Simulation summary

Calculations on the surface reaction Ni(PF3)2_ads → Ni(PF3)_ads + PF3_ads on NiSi2(111), Si termination with rev-vdW-DF2 (remark: this method puts whole depositions too far uphill) yield a reaction energy (each species adsorbed separately) of -0.03 eV. Calculations on the reaction Al(C2H5)2(EtCp)* → Al(C2H5)(EtCp)* + C2H5* on Al-terminated RuAl(100) with harmonic transition-state theory on RPBE//rev-vdW-DF2 yield a log10 of the forward rate constant in s⁻¹ (200 °C) of 8.6, a log10 of the forward rate constant in s⁻¹ (300 °C) of 9.5, a log10 of the forward rate constant in s⁻¹ (400 °C) of 10.1, a log10 of the backward rate constant in s⁻¹ (300 °C, per site at unit coverages) of 6.9 and a log10 of the reaction probability per collision from the gas (300 °C) of -11.6. Calculations on C on O's site near the interface of amorphous SiO2 on amorphous InGaZnO4 (model 2) (4.0 Å into the amorphous InGaZnO4 from interface 1) with TASK (remark: one site in one model; shallow levels aren't counted; includes a wider rearrangement of the stack) yield a stable charge with the Fermi level at the VBM of amorphous InGaZnO4 of 4 e and a stable charge with the Fermi level at the CBM of amorphous InGaZnO4 of -2 e. With r2SCAN+rVV10, we obtain for Rh(111) with adsorbed XeF2 and no other surface species or termination layer (coverage 1.01 per nm², reacted: split into Xe (on Rh) and 2 × F (on Rh), 2 Xe-F bonds opened) (remark: this method missed its lab check) a reactive adsorption energy from the gas (negative if exothermic) of -4.67 eV. Calculations on interstitial H in amorphous In-Ga-Zn oxide (In:Ga:Zn = 1:2:1) (171-atom sample no. 7, Fermi level at the conduction band minimum, against ½H2) with HISS (remark: a learned potential made the glass; the activation energy is too high, to judge by measurements) yield a lowest formation energy plus long-range migration barrier (charge +1) of 0.98 eV. Calculations on the band of the bend of SiH bonded to three Si (4 modes per cell) at the reacting site after the step SiH2Cl2(g) → SiH2Cl* + Cl* (at two bonded surface atoms (bare Si and bare Si)) on otherwise H-terminated Si(110) (1.3 nm² cell) with PBEsol (remark: not checked against measurements; the product may have lower forms; rough, from few k-points) yield an infrared intensity (per cell, summed over both in-plane directions) of 980 km/mol. With transition-state theory on PBEsol, we obtain for a single Cu adatom on Ti(0001) (remark: the same calculation in r2SCAN+rVV10 missed its lab check on barriers; the program warned about an electronic state; only a scale, as the barrier is under 3 kT) a rate per path of hopping in the easiest direction (25 °C) of 7.2e+11 s⁻¹, a rate per path of hopping in the easiest direction (100 °C) of 9e+11 s⁻¹, a rate per path of hopping in the easiest direction (250 °C) of 1.2e+12 s⁻¹ and a rate per path of hopping in the easiest direction (400 °C) of 1.3e+12 s⁻¹. Calculations on Ga-N cleavage by aqueous HO2⁻ (O-O bond preserved) in a Ga(OH)2(H2O)-NHGa(OH)2(H2O) cluster representing GaN (3 further explicit waters, etchant at 1 mol/L, a path on which the metal first binds the new group) with ωB97M-V/C-PCM//B3LYP-D4 (remark: this method missed its lab check; includes the metal's uptake of water; the metal may hold too few waters; forms with a further bridge, which can be much lower, were left out) yield a Gibbs energy of the reactant complex relative to the separated reactants (25 °C) of -66.6 kJ/mol, a Gibbs energy of the first transition state relative to the separated reactants (Ga-O forms and H transfer, 25 °C) of -25.2 kJ/mol, a Gibbs energy of the intermediate relative to the separated reactants (with the bond whole and a new group other than water on the metal, 25 °C) of -56.8 kJ/mol, a Gibbs energy of the second transition state relative to the separated reactants (Ga-N breaks, 25 °C) of -1.8 kJ/mol and a Gibbs energy of the product complex relative to the separated reactants (25 °C) of -73.7 kJ/mol. With HSE06 on r2SCAN geometries, we obtain for an O atom (bonded to 3 In at 2.11 to 2.19 Å) in am-In2O3 (defect-free, quenched sample 2) (remark: such values missed their lab check; a learned potential made the glass) a quadrupole coupling C_Q of ¹⁷O of 4.51 MHz. With LDA, we obtain for layered hexagonal (held flat) Al0.83Sc0.17N with Ga on 50% of the cation sites (stress-free, one quasi-random Ga24Al16Sc8N48 cell) a lattice constant a of 3.350 Å and a lattice constant c of 4.399 Å. With PBEsol ΔSCF on r2SCAN+rVV10 geometries, we obtain for a Cl atom (bonded to 3 Mo of the surface; one of 2 alike) of reacted TaCl5 (split into Cl3Ta (on Mo) and 2 × Cl (on Mo)) on uncovered (110) face of molybdenum (coverage 0.89 per nm²) (remark: not checked against measurements; other products may be lower) a core-level Cl 2p3/2 binding-energy shift (relative to Cl bonded to Ta in gaseous TaCl5, the mean over its unlike such atoms, after adding the adsorbate-free surface's work function) of -1.72 eV. With RPBE//rev-vdW-DF2, we obtain for the reaction Mo(N(CH3)2)* → Mo* + N(CH3)2* on Si-terminated tetragonal MoSi2(112) (remark: this method puts whole depositions too far uphill) a reaction energy (each species adsorbed separately) of 0.14 eV. Calculations on adsorbed Ni(CH2CHCH2)2 on the Ni-terminated (100) surface of δ-Ni2Si (axis convention b < a < c) with rev-vdW-DF2 (remark: this method missed its lab check on binding energies) yield a harmonic free energy of adsorption at 10 Pa (200 °C) of -1.50 eV, a harmonic free energy of adsorption at 10 Pa (300 °C) of -1.21 eV and a harmonic free energy of adsorption at 10 Pa (400 °C) of -0.93 eV. With PBE0-D3(BJ)/SMD//B3LYP-D4, we obtain for the wet-etch step in which HF in water breaks the Si-O bond of the SiO2 cluster model Si(OSiH3)F2-OSiH3 (3 further explicit waters, etchant at 1 mol/L, an alternative to the lowest path found, associative path) (remark: this method missed its lab check) a Gibbs energy barrier at 25 °C (largest rise from the reactants or any minimum reached first) of 63.9 kJ/mol. With r2SCAN+rVV10, we obtain for a surface Cu atom (bonded to 2 H and 9 Cu; 0.1 Å above the adsorbate-free surface's top heavy atom) beside the adsorbed product of the step H2 → H* + H* (H2 dissociates at a bond to H) on uncovered (111) face of copper (coverage 1.14 per nm²) (remark: the product may have lower forms) a bond length Cu-H of 1.73 Å, a shortest bond length Cu-Cu of 2.51 Å and a longest bond length Cu-Cu of 2.59 Å. Calculations on the reaction of [Mn(H2O)6]²⁺ with C4H4O6²⁻ in water to give [Mn(C4H4O6)(H2O)3] and 3 H2O (ligand, in any protonation state: L-tartrate) with LC-ωPBE-D3(BJ)/SMD//B3LYP-D4 with no outer waters (remark: the same calculation in ωB97M-V/SMD missed its lab check; the method's mean absolute error on like measurements is 8.8 log units) yield a log10 of the binding constant at 25 °C of 10.7.